DFT results

Calculations on monoclinic Mn3Pt7 [#12] (spins alternating (010) planes) with DFT (r2SCAN) yield a volume of 15.0 Å³/atom.
With r2SCAN+D3(BJ), we obtain for trigonal InAl5P2As4 [#156] (-1% biaxial strain in the (0001) plane) a mean electron effective mass of 0.34 m_e.
Calculations on Sn5Ge2C3 [R3m] with MACE-MPA-0 (machine-learned potential) (remark: without LO-TO splitting) yield a highest zone-center phonon frequency of 898 cm-1.
With DFT (PBEsol), we obtain for monoclinic HfAu4Zn [#12] (remark: without LO-TO splitting) a highest zone-center phonon frequency of 171 cm-1.
Calculations on rhombohedral CsErSe2 [#166] with DFT (PBEsol) yield a density of states within about 0.2 eV of the Fermi level of 1.404 states/eV per atom, a mean Fermi velocity of 0.416 10⁵ m/s, a spin polarisation near the Fermi level of -91.13 % and a largest spin moment on one atom of 2.699 μB.
Calculations on orthorhombic Ag3Cu3Pt [#63] with optPBE-vdW yield a volume of 15.2 Å³/atom.
With MACE-MPA-0 (machine-learned potential), we obtain for tetragonal Ta8Si [#139] (remark: doubtful: the cell is unstable against strain in DFT) an elastic constant C44 of 65.85 GPa and a Poisson's ratio (Hill average) of 0.400.
With evGW0@r2SCAN, we obtain for BaYLiS3 [P21/m] a theoretical band gap of 3.30 eV.